Calculated properties

* Ga4AlP4Sb [Imm2], -2% biaxial strain parallel to (001): GFN1-xTB (tight binding) lowest optical-branch frequency at the BZ center (negative for an imaginary mode) 30.54 cm^-1